Computed values

| compound | symmetry | system | theory | remark | result |
|---|---|---|---|---|---|
| MgLa₂Ga₂ | P4/mbm | Zn(Ga), 1 in 12 | LDA | doubtful: the cell isn't fully relaxed | substitution energy 0.7 eV |
| MgZn₂S₃ | P31m | Br(S) (next to 4 Zn), 1 in 18 | r2SCAN | - | substitution energy 2.3 eV |
| La₂ScAlO₆ | R3 | neutral Laᵢ, 30-atom cell | mTASK | - | calculated maximum gap around the Fermi energy 2.208 eV; calculated HOMO-LUMO gap 0.000 eV |
| ordered Mg₀.₈₇₅Zn₀.₁₂₅ | P3m1 | neutral V(Zn), 72-atom cell | PBEsol | - | average DOS within approximately ±0.4 eV of the Fermi level 0.367 states/eV per atom |